First-principles data

When an In atom (bonded to 5 O; to 4 O without the defect; 3.30 Å from the defect) at an O vacancy (charge +2; the missing O was bonded to 1 In, 1 Ga and 1 Zn; nearest metals Zn at 2.3 Å, In at 3.3 Å, Ga at 3.3 Å and In at 3.6 Å) in InGaZnO4 (amorphous, low density, 4.75 g/cm³) is calculated with HSE06 on r2SCAN geometries (remark: such values missed their lab check, which had only other elements; a learned potential made the glass), the ¹¹⁵In nuclear quadrupole coupling constant (C_Q) is -318 MHz.